First-principles data

Al₂AuGd (Cmcm, No. 63) by r2SCAN => E_form -0.7 eV/atom